Calculated properties

cubic Cr3GaO (space group Pm-3m, #221) (P = 15 GPa) was studied in PBEsol (remark: without LO-TO splitting), where its maximum zone-center phonon frequency (no LO-TO splitting) equals 590 cm⁻¹. Within vdW-DF, trigonal V3ReS6Se2 (space group P3m1, #156) (remark: doubtful: it includes the strain energy of another functional's geometry) is found to have a formation energy of -0.69 eV atom⁻¹. tetragonal ThPt2Si2 (space group I4/mmm, #139) ((100)-plane biaxial strain: -2.4%) was studied in PBEsol, where its lowest optical phonon frequency at Γ (imaginary shown as negative) equals 39.73 cm⁻¹. Within r²SCAN, monoclinic Sc3Ga2Al3N8 (space group Pm, #6) is found to have a mean bond length between the Sc site and its 4 nearest neighbours of 2.079 Å. Within PBE, Cs2SnI6 double perovskite (+2% strain along the [111] axis, no transverse cell relaxation) is found to have a strain energy per atom of 0.673 meV/atom and a uniaxial tensile stress (negative in compression) of 0.226 GPa. Within PBEsol, hexagonal Ba3BPO3 (space group P6_3/mmc, #194) (+2% equibiaxial strain in (0001), other strain components zero) is found to have a lowest optical phonon frequency at Γ (imaginary shown as negative) of 42.83 cm⁻¹, a direction-averaged optical dielectric constant of 5.237 and a long-wavelength index of refraction (isotropic average) of 2.288. rhombohedral Sr2BN2Cl (space group R-3m, #166) was studied in PBEsol, where its static ε_r equals 7.9. Within r2SCAN+D3(BJ), HfZrSe2Te2 (space group P2/m) (+2.4% uniaxial strain along [001], other dimensions held) is found to have an avg. NN distance r_NN of 2.755 Å, a shortest bond length from Te to its first coordination sphere of 2.879 Å and a longest Te–neighbour distance in the first coordination sphere of 2.920 Å. trigonal Ag2AuCl3 (space group P-3m1, #164) was studied in PET-OMat-S (machine-learned potential) (remark: without LO-TO splitting), where its maximum zone-center phonon frequency (no LO-TO splitting) equals 177 cm⁻¹. Within PBEsol, NiO (space group R-3m) (-1.2% uniaxial strain along [0001]) is found to have a mean strain normal to the load axis of 0.458 %. Within MACE-MPA-0 (machine-learned potential), orthorhombic HfSnO4 (space group Cmmm, #65) (-2% uniaxial deformation along [010]) is found to have an average volume per atom of 12.5 Å³/atom. Within PBE+U, monoclinic Be4EuZn4Al4 (space group C2/m, #12) is found to have a largest on-site spin moment of 6.690 Bohr magnetons.